Formula & Symmetry & Functional & Result \\
\hline
Bi$_{4}$Ga$_{4}$CdS & R3m & r²SCAN+rVV10 & DOS-weighted average of E − E$_{F}$ over occupied Bi 6s states -11.34 eV; number of electrons in occupied 6p states per Bi atom 3.3; DOS-weighted average of E − E$_{F}$ over occupied Bi 6p states -2.96 eV; number of electrons in occupied 3p states per S atom 5.0; DOS-weighted average of E − E$_{F}$ over occupied S 3p states -4.08 eV \\
La$_{6}$As$_{2}$P$_{3}$S & C2/m & r²SCAN+rVV10 & DOS-weighted average of E − E$_{F}$ over occupied As 4p states -2.13 eV; number of electrons in occupied 3p states per P atom 3.9; DOS-weighted average of E − E$_{F}$ over occupied P 3p states -2.30 eV; number of electrons in occupied 3p states per S atom 4.6; DOS-weighted average of E − E$_{F}$ over occupied S 3p states -4.07 eV \\
LaBa$_{2}$S$_{3}$ & C2/m & r²SCAN+rVV10 & DOS-weighted average of E − E$_{F}$ over occupied S 3p states -4.05 eV \\
BiSnLa$_{2}$ & Cmcm & r²SCAN+rVV10 & DOS-weighted average of E − E$_{F}$ over occupied Sn 5p states -1.92 eV; number of electrons in occupied 6s states per Bi atom 1.6; DOS-weighted average of E − E$_{F}$ over occupied Bi 6s states -10.44 eV; number of electrons in occupied 6p states per Bi atom 3.6; DOS-weighted average of E − E$_{F}$ over occupied Bi 6p states -1.94 eV \\
YLa$_{2}$As$_{2}$ & P4/mbm & r²SCAN+rVV10 & DOS-weighted average of E − E$_{F}$ over occupied As 4s states -10.93 eV; number of electrons in occupied 4p states per As atom 3.7; DOS-weighted average of E − E$_{F}$ over occupied As 4p states -3.04 eV \\
U$_{2}$PdRbS$_{4}$ & Cmcm & DFT (r2SCAN) & DOS-weighted average of E − E$_{F}$ over occupied U 5f states -0.78 eV; number of electrons in occupied 3p states per S atom 4.5; DOS-weighted average of E − E$_{F}$ over occupied S 3p states -4.01 eV \\
Y4PTe3 & I4/mmm & r²SCAN+rVV10 & DOS-weighted average of E − E$_{F}$ over occupied Te 5p states -4.59 eV \\
Ag$_{7}$SbSe$_{6}$ & R3 & DFT (r2SCAN) & DOS-weighted average of E − E$_{F}$ over occupied Se 4p states -2.69 eV \\
CeHg$_{2}$In$_{3}$Cl$_{6}$ & C2/m & r²SCAN+U & DOS-weighted average of E − E$_{F}$ over occupied In 5s states -4.08 eV; number of electrons in occupied 5p states per In atom 1.3; number of electrons in occupied 3p states per Cl atom 5.4; DOS-weighted average of E − E$_{F}$ over occupied Cl 3p states -4.02 eV \\
TiInS$_{2}$ & P3m1 & r²SCAN+rVV10 & DOS-weighted average of E − E$_{F}$ over occupied S 3p states -3.92 eV \\
Na3AgU2S6 & C2/m & DFT (r2SCAN) & DOS-weighted average of E − E$_{F}$ over occupied S 3p states -3.31 eV \\
KAg2AmTe4 & I4mm & r²SCAN+rVV10 & DOS-weighted average of E − E$_{F}$ over occupied Am 5f states -0.42 eV; number of electrons in occupied 5s states per Te atom 1.8; DOS-weighted average of E − E$_{F}$ over occupied Te 5s states -11.40 eV; number of electrons in occupied 5p states per Te atom 4.5; DOS-weighted average of E − E$_{F}$ over occupied Te 5p states -2.94 eV \\
TaSnS$_{2}$ & P6$_{3}$/mmc & DFT (r2SCAN) & DOS-weighted average of E − E$_{F}$ over occupied S 3p states -4.20 eV \\
CoSnSe3 & P21/m & r²SCAN+rVV10 & DOS-weighted average of E − E$_{F}$ over occupied Se 4p states -3.40 eV \\
Y$_{8}$C$_{3}$Se$_{4}$S & R$\bar{3}$m & DFT (r2SCAN) & DOS-weighted average of E − E$_{F}$ over occupied S 3p states -5.43 eV \\
SnLa$_{4}$As$_{2}$Te & P2/m & r²SCAN+rVV10 & DOS-weighted average of E − E$_{F}$ over occupied Sn 5p states -0.88 eV; number of electrons in occupied 4s states per As atom 1.5; DOS-weighted average of E − E$_{F}$ over occupied As 4s states -10.12 eV; number of electrons in occupied 4p states per As atom 3.8; DOS-weighted average of E − E$_{F}$ over occupied As 4p states -2.15 eV; number of electrons in occupied 5s states per Te atom 1.6 \\
La$_{6}$SbTe$_{3}$S$_{2}$ & C2/m & r²SCAN+rVV10 & DOS-weighted average of E − E$_{F}$ over occupied Sb 5p states -2.56 eV; number of electrons in occupied 5s states per Te atom 1.6; DOS-weighted average of E − E$_{F}$ over occupied Te 5s states -12.00 eV; number of electrons in occupied 5p states per Te atom 4.4; DOS-weighted average of E − E$_{F}$ over occupied Te 5p states -3.71 eV; number of electrons in occupied 3p states per S atom 4.5 \\
La2GeS & I41/amd & r²SCAN+rVV10 & DOS-weighted average of E − E$_{F}$ over occupied Ge 4p states -1.06 eV; number of electrons in occupied 3p states per S atom 4.6; DOS-weighted average of E − E$_{F}$ over occupied S 3p states -3.73 eV \\
Bi$_{2}$In$_{2}$Ba$_{2}$P & C2/m & r²SCAN+rVV10 & DOS-weighted average of E − E$_{F}$ over occupied Bi 6s states -10.71 eV; number of electrons in occupied 6p states per Bi atom 3.7; DOS-weighted average of E − E$_{F}$ over occupied Bi 6p states -2.16 eV; number of electrons in occupied 3p states per P atom 4.4; DOS-weighted average of E − E$_{F}$ over occupied P 3p states -2.33 eV \\
Hf$_{4}$C$_{2}$As & Cmcm & DFT (r2SCAN) & DOS-weighted average of E − E$_{F}$ over occupied As 4p states -4.42 eV \\
Y$_{4}$AsTe$_{3}$ & Cmmm & r²SCAN+rVV10 & DOS-weighted average of E − E$_{F}$ over occupied Te 5s states -12.77 eV; number of electrons in occupied 5p states per Te atom 4.6; DOS-weighted average of E − E$_{F}$ over occupied Te 5p states -4.42 eV \\
Ca4Y3ScTe8 & R-3m & r²SCAN+rVV10 & DOS-weighted average of E − E$_{F}$ over occupied Te 5p states -4.26 eV \\
SnMgSb & P2$_{1}$/m & r²SCAN+rVV10 & DOS-weighted average of E − E$_{F}$ over occupied Sb 5p states -2.45 eV \\
In$_{11}$Te$_{16}$ & P$\bar{4}$m2 & r²SCAN+rVV10 & DOS-weighted average of E − E$_{F}$ over occupied Te 5p states -2.83 eV \\
Ag4SiTe5 & I4 & r²SCAN+rVV10 & DOS-weighted average of E − E$_{F}$ over occupied Te 5p states -3.05 eV \\
ordered YTe$_{0.75}$Se$_{0.25}$ & R$\bar{3}$m & r²SCAN+rVV10 & DOS-weighted average of E − E$_{F}$ over occupied Se 4p states -5.39 eV \\
Cu3InTe4 & P-4m2 & r²SCAN+rVV10 & DOS-weighted average of E − E$_{F}$ over occupied Te 5s states -11.40 eV; number of electrons in occupied 5p states per Te atom 4.5; DOS-weighted average of E − E$_{F}$ over occupied Te 5p states -2.94 eV \\
Hf$_{6}$C$_{4}$As & Cmcm & DFT (r2SCAN) & DOS-weighted average of E − E$_{F}$ over occupied As 4p states -4.32 eV \\
Sc$_{5}$GeS$_{5}$ & C2/m & DFT (r2SCAN) & DOS-weighted average of E − E$_{F}$ over occupied S 3p states -4.36 eV \\
Bi$_{4}$RhNiLa$_{2}$ & P$\bar{4}$m2 & r²SCAN+rVV10 & DOS-weighted average of E − E$_{F}$ over occupied Rh 4d states -2.33 eV; number of electrons in occupied 6s states per Bi atom 1.7; DOS-weighted average of E − E$_{F}$ over occupied Bi 6s states -11.04 eV; number of electrons in occupied 6p states per Bi atom 3.3; DOS-weighted average of E − E$_{F}$ over occupied Bi 6p states -2.78 eV \\
Bi$_{3}$Y$_{6}$SbTe$_{2}$ & C2/m & r²SCAN+rVV10 & DOS-weighted average of E − E$_{F}$ over occupied Sb 5s states -9.89 eV; number of electrons in occupied 5p states per Sb atom 3.9; DOS-weighted average of E − E$_{F}$ over occupied Sb 5p states -2.99 eV; number of electrons in occupied 5s states per Te atom 1.6; DOS-weighted average of E − E$_{F}$ over occupied Te 5s states -12.74 eV; number of electrons in occupied 5p states per Te atom 4.6 \\
filled skutterudite EuOs$_{4}$Sb$_{12}$ & - & r²SCAN+rVV10 & DOS-weighted average of E − E$_{F}$ over occupied Sb 5s states -9.10 eV; number of electrons in occupied 5p states per Sb atom 3.2; DOS-weighted average of E − E$_{F}$ over occupied Sb 5p states -2.90 eV \\